[r²SCAN+rVV10] α-cristobalite SiO2(101) with 4.9 single silanols per nm², O atom (in a molecule with no bond to the surface; bonded to C; accepting 2 H bonds from O) of intact adsorbed 2,2,6,6-tetramethyl-3,5-heptanedione (enol), coverage 0.61 per nm²: O–C bond length = 1.26 Å, smallest hydrogen–acceptor separation in hydrogen bonds donated to this atom by oxygen = 1.50 Å, height z (z = 0 at the top heavy atom of the adsorbate-free surface) = 1.6 Å